Simulation summary

[HSE06] ordered Hf₀.₅Zr₀.₅O₂ in Pc, interstitial H atom adjacent to substitutional W on the Hf site, polar orthorhombic phase, alternating Hf/Zr (001) layers, charge state -2, S = 1/2, approximately C1 symmetry: spin population summed over all H atoms = 0.03 electrons, spin population summed over all Hf atoms = 0.00 electrons, spin population summed over all O atoms = 0.17 electrons, spin population summed over all W atoms = 0.79 electrons, spin population summed over all Zr atoms = 0.01 electrons